{"compound": "LuMo6S8", "space_group": "R-3", "method": "r2SCAN", "plasma frequency ω_p [eV]": 1.51, "r.m.s. Fermi speed [×10⁵ m/s]": 2.12, "electrical resistivity times electron MFP [×10⁻¹⁶ Ω m²]": 46.8, "minimum plasma frequency [eV]": 1.03, "ω_p,max [eV]": 2.17, "electrical resistivity times electron mean free path (ρ·λ) for transport along the best axis [×10⁻¹⁶ Ω m²]": 22.5}